First-principles data

r2SCAN meta-GGA predicts that La2Al2SiGeO10 [C2] (remark: doubtful: the cell and its end members may not have kept one structure) has an energy of mixing from LaAlGeO5 and LaAlSiO5 in the C2/c structure of 3.044 meV/atom.